DFT results

double perovskite NbAlSr2O6 was studied in hybrid DFT (HSE06), where its calculated minimum vertical gap between the valence and conduction bands equals 4.51 eV and its bandgap calculated with spin–orbit coupling (SOC) equals 4.47 eV.